DFT results

a 5-atom Sn cluster on Ag(111), lowest flat-lying form / r2SCAN+rVV10 / shortest Sn-Sn distance within the cluster: 2.95 Å / shortest distance to a surface Ag atom: 2.82 Å / net Bader charge on the cluster: 0.75 e / net Hirshfeld spin moment on the cluster: 0.0 μB / adhesion energy against the free cluster frozen in this shape (positive if bound): 7.20 eV
Sn_3 cluster on the bare CoSi$_2$(111) surface, Si-Co-Si trilayer termination, lowest-energy flat-lying configuration / r2SCAN+rVV10 / shortest Sn-Sn distance within the cluster: 3.11 Å / shortest distance to a surface Co atom: 2.69 Å / net Bader charge on the cluster: 1.08 e / net Hirshfeld spin moment on the cluster: 0.0 μB / adhesion energy against the free cluster frozen in this shape (positive if bound): 8.17 eV
Sn_4 on clean NiAl(110), most stable isomer not lying flat on the surface / r2SCAN+rVV10 / shortest Sn-Sn distance within the cluster: 2.90 Å / shortest distance to a surface Ni atom: 2.48 Å / net Bader charge on the cluster: 0.02 e / net Hirshfeld spin moment on the cluster: 0.0 μB / adhesion energy against the free cluster frozen in this shape (positive if bound): 7.39 eV
Sn_4 on clean TaC(100), most stable isomer not lying flat on the surface / r2SCAN+rVV10 / shortest Sn-Sn distance within the cluster: 2.87 Å / shortest distance to a surface C atom: 2.28 Å / net Bader charge on the cluster: 0.20 e / net Hirshfeld spin moment on the cluster: 0.0 μB / adhesion energy against the free cluster frozen in this shape (positive if bound): 7.19 eV
Sn_3 on clean RuAl(110), most stable isomer not lying flat on the surface / DFT-PBEsol / shortest Sn-Sn distance within the cluster: 2.84 Å / shortest distance to a surface Ru atom: 2.56 Å / net Bader charge on the cluster: 0.42 e / net Hirshfeld spin moment on the cluster: 0.6 μB / adhesion energy against the free cluster frozen in this shape (positive if bound): 6.19 eV